DFT results

When gaseous S2F2⁻ (doublet, anion of: disulfur difluoride) is calculated with ωB97X-D3(BJ), the shortest bond distance r(S–F) is 1.713 Å, the longest S–F bond length is 2.059 Å and the S-S internuclear distance is 1.929 Å.